- CrTiC2 [R-3m]: DFT (PBEsol) E_form -0.44 eV per atom
- monoclinic Cr3Te4: HSE06 hybrid DFT magnetization M 1.43 μB/atom [experiment: saturation moment per atom = 0.986 μB (monoclinic)]
- Zr4Sr3BaO12 [Im-3m]: DFT (PBE) (remark: doubtful) directional harmonic mean hole mass ⟨1/mh*⟩⁻¹ 1.330 m0
- ilmenite-type MnGeO3, substitutional Sb impurity at the Ge site (Sb_Ge), 1/8 substitution: DFT-LDA cell spin magnetic moment 0.926 μB, largest single-site spin moment (m_max) 4.694 μB